Calculated properties

Crystal & Case & Theory & Remark & log10(equilibrium coverage) of the molecularly adsorbed species at 250 °C, as a fraction of sites and with reactions neglected \\
\hline
β-Si3N4(0001) surface terminated with 6.0 OH nm⁻² and 6.0 NH nm⁻² & tricarbonyl(2,3-dimethylbutadiene)ruthenium adsorbed, cell footprint 1.50 nm², gas pressure set to 10 Pa & transition-state theory on r²SCAN+rVV10 & not checked against measurements; the slab has a lower form & -8.6 \\